{"compound": "pristine Ru(0001) compared to a-Al2O3 with a surface OH density of 7.2 per nm²", "system": "initial uptake of trimethylaluminium after the inhibitor bis(dimethylamino)dimethylsilane (100 Pa; a full layer wherever it stays), 10 Pa precursor partial pressure", "method": "transition-state theory on optB88-vdW//r2SCAN+rVV10 (no better than guessing on published processes)", "remark": "r2SCAN+rVV10 missed its lab check on sticking probabilities; first steps on ideal surfaces, not a film's selectivity; one patch of a glass that a learned potential made; the slab has a lower form; this approach missed its lab check on selectivity; uptake on Ru(0001) may be too high", "log10 of the uptake rate ratio of Ru(0001) to Al2O3 at 150 °C": -0.7}